Relaxed structures from a DFT study of the gas-phase oxidative addition Rh(CH2CHCH2)(CO)2 + CH3OH → RhH(CH2CHCH2)(CH3O)(CO)2

They can include metastable forms and fragments. Learned potentials proposed many of the starting structures.

A free molecule (6 C, 9 H, 3 O and 1 Rh atoms, singlet), relaxed in ωB97X-D3(BJ):
19
pbc="F F F"
Rh -0.624 0.278 0.328
C -0.415 -1.784 -0.316
H -0.712 -2.614 0.331
H 0.631 -1.732 -0.632
C -1.409 -1.157 -1.104
H -2.456 -1.441 -0.958
C -1.114 0.048 -1.78
H -0.11 0.221 -2.178
H -1.941 0.606 -2.228
C 2.373 0.439 0.364
H 2.351 1.246 1.132
H 3.318 0.568 -0.201
H 2.464 -0.524 0.921
O 1.288 0.471 -0.505
C -0.779 2.206 0.319
O -0.834 3.336 0.274
C -0.105 -0.059 2.152
O 0.174 -0.281 3.228
H -2.101 0.172 0.852
